DFT results

Within MVS, a La2 Ru1 Si1(11-20) slab (R3m, no. 160) (film thickness 10.4 Å) is found to have a N(E) within ~0.2 eV of E_F of 0.825 states/eV per atom.